{"formula": "InAlSb2", "sg": "R3m", "xc": "PET-OMAD-S+D3(BJ) (machine-learned potential)", "volume [Å³/atom]": 30.6}